DFT (LDA) predicts that Zn/Sn co-substituted wurtzite GaN with cation-site fractions of 16.7% Zn and 16.7% Sn (stress-free, one quasi-random Ga32Zn8Sn8N48 cell) (remark: the same calculation in HSE06 missed its lab check) has a calculated band gap (counting any defect levels) of 0.5 eV. DFT-PBEsol gives Ti-doped monoclinic Hf0.5Zr0.5O2 (P21/c) with 3.12% of cation sites substituted (stress-free, one quasi-random Zr16Hf15TiO64 cell) (remark: not checked against measurements) a calculated band gap (counting any defect levels) of 3.0 eV. DFT-PBEsol gives rutile TiO2 ((001) film strained 50% of the way to the lattice of MoO2, space group I-4) (remark: not checked against measurements) a calculated band gap of 2.0 eV. HSE06 on r2SCAN+rVV10 geometries gives Pca21-phase Hf0.5Zr0.5O2 doped with 6.25% Gd and 3.12% Si (cation-site basis) and containing 1.56% compensating O vacancies (O-site basis) (stress-free, one quasi-random Zr15Hf14Gd2SiO63 cell, uniform polarization reversal through the tetragonal structure) (remark: 4f levels left out) a calculated band gap (at the transition state) of 5.2 eV. HSE06 on r2SCAN+rVV10 geometries gives tetragonal HfO2 (P42/nmc) whose cation sites are 6.25% Gd and 3.12% Ce and whose O sites are 1.56% vacant for charge compensation (stress-free, one quasi-random Hf29Gd2CeO63 cell) (remark: not checked against measurements; 4f levels left out) a calculated band gap (counting any defect levels) of 3.9 eV. HSE06 on r2SCAN+rVV10 geometries gives antipolar orthorhombic (Pbca) Hf0.5Zr0.5O2 with Ge on 6.25% of the cation sites (clamped to the polar phase's (001) plane at 0% biaxial strain, in its own lowest orientation, one quasi-random Hf15Zr15Ge2O64 cell) (remark: not checked against measurements) a calculated band gap (counting any defect levels) of 5.1 eV. DFT (r2SCAN) predicts that t-phase ZrO2 (space group P42/nmc) with 6.25 cation% Ti (clamped to the polar phase's (111) plane at -2% biaxial strain, in its own lowest orientation, one quasi-random Zr30Ti2O64 cell) (remark: not checked against measurements) has a calculated band gap (counting any defect levels) of 3.9 eV. HSE06 on r2SCAN+rVV10 geometries gives ZrO2 (polar orthorhombic Pca2₁) doped with Sc on 6.25% of the cation sublattice and charge-balanced by vacancies on 1.56% of O sites ((111) film at -1% biaxial strain, one quasi-random Zr30Sc2O63 cell, uniform polarization reversal through the tetragonal structure) a calculated band gap (at the transition state) of 5.3 eV. DFT (r2SCAN) gives tetragonal (P42/nmc) ZrO2 with Ce on 6.25% of the cation sites (clamped to the polar phase's (111) plane at +3% biaxial strain, in its own lowest orientation, one quasi-random Zr30Ce2O64 cell) (remark: not checked against measurements; the tetragonal cell is distorted, and is tetragonal only on average) a calculated band gap (counting any defect levels) of 2.4 eV. DD-PBE0 on r2SCAN+rVV10 geometries predicts that anatase TiO2 with 2 Al for Ti and 2 Sb for Ti in 8 formula units (lowest arrangement found, stress-free, space group C2/m) (remark: not checked against measurements) has a calculated band gap of 4.0 eV. HSE06 on r2SCAN+rVV10 geometries gives the 180° domain wall on (010) in polar orthorhombic (Pca21) ZrO2 (with the tetragonal pattern kept and the polar layers shifted by half a cell, strained across the polar axis by 0% along a and -3% along b) (remark: not checked against measurements) a calculated band gap (of a single domain, on the supercell's k-mesh) of 5.5 eV, a calculated band gap (with the walls, on the supercell's k-mesh) of 5.4 eV, a valence-band offset relative to a single domain of 0.09 eV and a CBO relative to a single domain of 0.02 eV. HSE06 on r2SCAN+rVV10 geometries gives Ca-doped Al0.67Sc0.33N in the planar-constrained layered hexagonal phase (12.5% cation substitution, compensating vacancies at 4.17% of N sites) (stress-free, one quasi-random Al26Sc16Ca6N46 cell) (remark: this method missed its lab check) a calculated band gap (counting any defect levels) of 2.1 eV. HSE06 on r2SCAN+rVV10 geometries predicts that a bilayer of α-In2Se3 (fourfold side down) on α-In2Se3 (fourfold side up) in AcBbA BcCaB stacking (under a vertical pressure of 8 GPa, sites lettered from the bottom, anions in capitals) (remark: not checked against measurements; a layer's own planes slip at some shifts, so it may keep its form only by symmetry; the stacking is a saddle in r2SCAN+rVV10 once the layers' own planes may shear) has a calculated band gap of 1.3 eV. r2SCAN+rVV10 predicts that w-GaN with a 180° domain wall on (10-10) (the zigzag inversion boundary IDB*, at -4% biaxial strain across the polar axis) (remark: not checked against measurements; small changes of the gap are unreliable) has a calculated band gap (of a single domain, on the supercell's k-mesh) of 2.4 eV, a calculated band gap (with the walls, on the supercell's k-mesh) of 2.5 eV, a valence-band offset relative to a single domain of -0.02 eV and a CBO relative to a single domain of 0.08 eV. r2SCAN+rVV10 predicts that polar orthorhombic (Pca21) Hf0.5Zr0.5O2 with Lu on 6.25% of the cation sites and compensating vacancies on 1.56% of the O sites ((001) film at -2% biaxial strain, one quasi-random Hf15Zr15Lu2O63 cell) (remark: not checked against measurements) has a calculated band gap (counting any defect levels) of 3.8 eV. HSE06 on r2SCAN+rVV10 geometries gives Ti-doped monoclinic Hf0.5Zr0.5O2 (P21/c) with 6.25% of cation sites substituted (clamped to the polar phase's (001) plane at -1% biaxial strain, in its own lowest orientation, one quasi-random Hf15Zr15Ti2O64 cell) (remark: not checked against measurements) a calculated band gap (counting any defect levels) of 4.8 eV.